- marcasite-type FeSe2 (space group Pnnm): r²SCAN B0 125 GPa; vs experiment: bulk modulus 114.1 GPa (marcasite, single crystal, 298 K, third-order Birch-Murnaghan fit, K0' fixed at 4.6, single-crystal X-ray diffraction)
- rhombohedral ordered In0.8Ga0.2As0.4Sb0.6 (space group #160): PET-OMAD-S (machine-learned potential) B0 45 GPa